## LaScHf2O7 (Immm), C2 order with 67% unlike pairs
revPBE results
remark: doubtful: it includes the strain energy of another functional's geometry
ΔEf: -3.23 eV/atom